When manganese iron silicide (MnFe₂Si) (space group #225) (-1.6% biaxial strain in the (110) plane) is calculated with PBEsol (remark: without LO-TO splitting), the highest optical phonon frequency at Γ is 387 cm⁻¹.

When ordered HgS₀.₆₂₅Te₀.₃₇₅ (space group #156) is calculated with PET-MAD-S 1.6 (machine-learned potential) (remark: without LO-TO splitting), the highest optical phonon frequency at Γ is 272 cm⁻¹.

We ran SevenNet-l3i5 (machine-learned potential) on the Ni-Cu-Al compound Ni₂CuAl₄ (space group #139) (remark: without LO-TO splitting) and found that its highest optical phonon frequency at Γ is 387 cm⁻¹.

We ran HSE06 on ZnBe₃S₃Te (space group #160) (remark: without LO-TO splitting) and found that its highest optical phonon frequency at Γ is 615 cm⁻¹.